Calculated properties

compound  symmetry  theory  result
AgAlSiS4  I-4, tetragonal  PET-OMAD-S (machine-learned potential)  C44 31.22 GPa; Poisson's ratio from the Hill-averaged bulk and shear moduli 0.261; speed of sound (longitudinal, polycrystalline) 4.666 km/s; transverse wave speed cT in a polycrystalline solid 2.654 km/s; θD^el 320.5 K
LiScAuAl  F-43m, cubic  DFT-LDA  C44 95.29 GPa; Poisson's ratio from the Hill-averaged bulk and shear moduli 0.245; speed of sound (longitudinal, polycrystalline) 5.178 km/s; transverse wave speed cT in a polycrystalline solid 3.009 km/s; θD^el 397.2 K
AuIrTe2  R-3m  PET-OMat-S (machine-learned potential)  C44 12.07 GPa; Poisson's ratio from the Hill-averaged bulk and shear moduli 0.359
In4AlAs3Sb2  R3m, rhombohedral  MACE-MPA-0 (machine-learned potential)  C44 16.57 GPa; Poisson's ratio from the Hill-averaged bulk and shear moduli 0.320; estimated Vickers hardness (empirical correlation) 2.896 GPa; speed of sound (longitudinal, polycrystalline) 3.752 km/s; transverse wave speed cT in a polycrystalline solid 1.932 km/s; θD^el 205.4 K
PbMgSnS3  P3m1  MACE-MPA-0 (machine-learned potential)  C44 36.75 GPa; Poisson's ratio from the Hill-averaged bulk and shear moduli 0.306; speed of sound (longitudinal, polycrystalline) 4.105 km/s; transverse wave speed cT in a polycrystalline solid 2.170 km/s; θD^el 252.7 K
Au4SnSb  P4/mmm, tetragonal  PET-OMat-S (machine-learned potential)  C44 6.69 GPa; Poisson's ratio from the Hill-averaged bulk and shear moduli 0.433; speed of sound (longitudinal, polycrystalline) 2.823 km/s; transverse wave speed cT in a polycrystalline solid 0.969 km/s; θD^el 119.4 K
Mg3Cu3S4Te2  P3m1, trigonal  MACE-MPA-0 (machine-learned potential)  C44 6.75 GPa; Poisson's ratio from the Hill-averaged bulk and shear moduli 0.391; speed of sound (longitudinal, polycrystalline) 3.877 km/s; transverse wave speed cT in a polycrystalline solid 1.642 km/s; θD^el 193.3 K
KPdO6Br  P312, trigonal  SevenNet-0+D3(BJ) (machine-learned potential)  C44 17.02 GPa; Poisson's ratio from the Hill-averaged bulk and shear moduli 0.298; speed of sound (longitudinal, polycrystalline) 4.530 km/s; transverse wave speed cT in a polycrystalline solid 2.429 km/s; θD^el 326.2 K
AgGaGeS4  I-4  PET-OMAD-S (machine-learned potential)  C44 28.96 GPa; Poisson's ratio from the Hill-averaged bulk and shear moduli 0.280; speed of sound (longitudinal, polycrystalline) 4.011 km/s; transverse wave speed cT in a polycrystalline solid 2.218 km/s; θD^el 262.9 K
Pb2GeSn  R-3m, rhombohedral  PET-MAD-S 1.6 (machine-learned potential)  C44 13.26 GPa; Poisson's ratio from the Hill-averaged bulk and shear moduli 0.334; speed of sound (longitudinal, polycrystalline) 2.941 km/s; transverse wave speed cT in a polycrystalline solid 1.469 km/s; θD^el 149.6 K
KLaTl2I6  R3, rhombohedral  SevenNet-0 (machine-learned potential)  C44 2.43 GPa; Poisson's ratio from the Hill-averaged bulk and shear moduli 0.421; speed of sound (longitudinal, polycrystalline) 1.573 km/s; transverse wave speed cT in a polycrystalline solid 0.581 km/s; θD^el 52.99 K
Al4P3As  I-42m, tetragonal  PET-OMat-S (machine-learned potential)  C44 57.89 GPa; Poisson's ratio from the Hill-averaged bulk and shear moduli 0.259; estimated Vickers hardness (empirical correlation) 6.806 GPa; speed of sound (longitudinal, polycrystalline) 7.218 km/s; transverse wave speed cT in a polycrystalline solid 4.114 km/s; θD^el 489.6 K